MgRuRhSi in F-43m / SevenNet-l3i5 (machine-learned potential) / volume per atom: 13.5 Å³/atom
Ga2Ti3N in P4132, #213, point defect S_N, 1 of 4 replaced / LDA (remark: doubtful: it includes the strain energy of another functional's geometry) / substitutional energy: 1.15 eV
ordered CoNiGe0.5Si1.5 in Fmm2, #42, (1 1 0) face, 6.6 Å thick layer / PBEsol (remark: doubtful) / highest spin moment of any atom: 0.320 μ_B
BiSn3Cu2Au2 in P3m1, #156, point defect Cu_Au^{0} (next to 3 Bi, 2 Cu and 3 Sn), periodic cell with 32 atoms / AM05 / density of states N(E) averaged over approximately E_F ± 0.4 eV: 0.412 states/eV per atom
AuAgBa4O4F2 in C2/m, #12 / PBEsol / direction-averaged optical dielectric constant: 3.759 / long-wavelength refractive index n_∞ averaged over polarisation directions: 1.939
Al5V, slab cut parallel to the (10-10) plane, approximately 13 Å in thickness, {11-20}-oriented with respect to the parent hexagonal axes / PBEsol / work function: 3.95 eV
RbHS (rubidium hydrosulfide) in P21/m, #11, (0 1 0) face, 10.1 Å thick layer / HSE06 / surface energy γ: 0.18 J/m2
TaVW4 in P4/mmm / r2SCAN+SOC / density of states N(E) averaged over approximately E_F ± 0.2 eV: 0.448 states/eV per atom